Formula; Space group; Case; Theory; Remark; Activation energy for Zr-vacancy-mediated diffusion at equilibrium under Zr-rich conditions, referenced to the most stable site [eV]; Equilibrium activation energy Q for diffusion via Zr vacancies in the B-rich limit, measured from its lowest-energy site [eV]
ZrB2; P6/mmm; Hf impurity, chemical-potential range limited by precipitation of the pure elements or by vacancies forming spontaneously, without other compounds as competing phases; PBEsol on r2SCAN geometries; "the same calculation in r2SCAN missed its lab check; may not be converged with the cell's size; this route is in doubt"; 12.01; 8.77